Simulation summary

## wurtzite beryllium oxide, H in an interstitial position (H_i), charge -1, atom: Be with 1 H at 1.43 Å and 4 O at 1.68 to 1.85 Å, 1.4 Å from the defect
HSE06 ΔSCF on r2SCAN geometries results
remark: such values missed their lab check, which had only other elements
core-level Be 1s binding-energy shift (relative to the perfect crystal): -0.84 eV